Q: What does LAK on r2SCAN geometries give for Zn2SnO4 (P4122) with 12.5% Ta substitution for Zn (3.1×10²¹ cm⁻³) (periodic supercell, dopant charge state q = 0, site next to 6 O, undoped r2SCAN cell parameters, site point group 1, SOC not included) (remark: not checked against measurements; its carriers are neither clearly free nor bound)?
A: The centre energy of the second-lowest majority-spin Ta d band in the conduction band relative to Ev is 5.30 eV, the bottom of the second-lowest majority-spin Ta d level in the conduction band above the valence band edge is 4.70 eV, the maximum energy of the second-lowest majority-spin Ta d level within the conduction band above the VBM is 5.86 eV, the occupation of the second-lowest majority-spin Ta d level in the CB is 0.0 % and the Ta site projection of the second-lowest spin-majority Ta d-derived conduction-band state is 52 %.